Simulation summary

Compound & Symmetry & System & Theory & Remark & Result & measured \\
\hline
Ba3Mg2Cu2Bi4 & P-3m1 & - & LDA & - & volume 30.0 Å³ per atom & - \\
V12Sn2SiGe & Fm-3 & - & PET-OMat-S (machine-learned potential) & - & energy of formation -0.22 eV per atom & - \\
Pb2CuO2Cl2 & I4/mmm & - & PBEsol & doubtful: it includes the strain energy of another functional's geometry & energy of formation -1.00 eV per atom & - \\
In4AlP4As & R3m & +1% biaxial strain in the (11-20) plane & PBEsol & - & mean electron mass 0.05 electron masses & - \\
K2TaAlO6 & P4/mmm & P4/mmm site ordering, fraction of unlike pairs = 67% & RPA@r2SCAN & - & energy relative to the Fm-3m order 11.30 meV/atom & - \\
RbBrCl2 & R-3m & ε_biax = -2% in the (0001) plane & evGW@r2SCAN & - & calculated band gap 6.06 eV & - \\
NbWPd8 & P4/m & - & r2SCAN & - & volume 15.1 Å³ per atom & - \\
BaRh3Pb2 & P6/mmm & - & HSE06 & doubtful: it includes the strain energy of another functional's geometry & energy of formation -0.44 eV per atom & - \\
CsMnBr3 & Pm-3m & on the lattice of CsMnCl3 & GAM & - & hole mass (harmonic mean over directions) 0.709 m_e; largest spin moment on one atom 4.380 μB & unstrained CsMnBr3 (CsNiCl3 type, P63/mmc): ordered moment 3.5 μB (for Mn, 4.5 K) \\
PbAl2O4 & P21/m & - & AM05 & - & hole mass (harmonic mean over directions) 0.833 m_e & - \\
RhNi4 & I4/mmm & - & PBEsol & - & lowest optical phonon at the zone centre (negative if imaginary) 121.0 cm⁻¹ & - \\
Mo2W2S7Te & P3m1 & - & r2SCAN+D3(BJ) & - & hole mass (harmonic mean over directions) 1.152 m_e & - \\